DFT results

With r²SCAN, we obtain for Ni4Ti4GeSi3 in Pm (remark: doubtful: it includes the strain energy of another functional's geometry) a heat of formation of -0.82 eV per atom. Calculations on In6AgBa in P4/mmm with WC yield a heat of formation of -0.28 eV per atom. With HSE, we obtain for Ga2Rh2ZrHfMg2 in P-4m2 (remark: doubtful: it includes the strain energy of another functional's geometry) a heat of formation of -0.59 eV per atom. With HSE, we obtain for MgSr4Te5 in I4/mmm a heat of formation of -1.70 eV per atom. With LDA, we obtain for NbIn2SbO8 in P2 a heat of formation of -2.27 eV per atom. With GGA-PBEsol, we obtain for SnPb3Hg2S6 in P3m1 a heat of formation of -0.37 eV per atom. With BEEF-vdW, we obtain for Sc4Sb3Se in Cmmm a heat of formation of -1.06 eV per atom. Calculations on AlAuTi2 in I4/mmm with r²SCAN yield a heat of formation of -0.48 eV per atom. With PET-OMat-S (machine-learned potential), we obtain for GaZn2Sc in Cmcm a heat of formation of -0.39 eV per atom. With rSCAN, we obtain for VNbTaO6 in P42nm (spins ferromagnetic) (remark: doubtful: it includes the strain energy of another functional's geometry) a heat of formation of -2.88 eV per atom. Calculations on NiRuMoW in Pmm2 with GGA-PBEsol yield a heat of formation of 0.04 eV per atom. With GGA-PBEsol, we obtain for AlHgZr2 in I4/mmm a heat of formation of -0.39 eV per atom. Calculations on SnZn3Au12 in P4/mmm with OFR2 (remark: doubtful: it includes the strain energy of another functional's geometry) yield a heat of formation of -0.08 eV per atom. With MACE-MPA-0 (machine-learned potential), we obtain for Li4FeN2 in Immm a heat of formation of -0.31 eV per atom. Calculations on Al2Pd5Y in I4/mmm with RPA@r2SCAN yield a heat of formation of -0.98 eV per atom. Calculations on Zn4RuLu in F-43m with MS2 yield a heat of formation of -0.33 eV per atom. With rev-vdW-DF2, we obtain for SnC2N2S2 in P-1 a heat of formation of 0.06 eV per atom. With LDA, we obtain for TaNb2Mo3 in I4/mmm (remark: doubtful: it includes the strain energy of another functional's geometry) a heat of formation of -0.13 eV per atom. Calculations on C6Br6 in P2_1/c with PET-MAD-S 1.6+D3(BJ) (machine-learned potential) yield a heat of formation of 0.05 eV per atom. Calculations on Zr6TiSc in P-6m2 with RPA@r2SCAN yield a heat of formation of 0.00 eV per atom. Calculations on rutile tantalum dioxide with GGA-PBEsol yield a heat of formation of -2.65 eV per atom. With PET-OMat-S (machine-learned potential), we obtain for Au2Cs4SbP in Amm2 a heat of formation of -0.51 eV per atom. With GGA-PBEsol, we obtain for Fe3Zn in I4/mmm a heat of formation of 0.05 eV per atom. With MACE-MPA-0 (machine-learned potential), we obtain for Zr3Ti3CoSeS in P-6 a heat of formation of -0.77 eV per atom.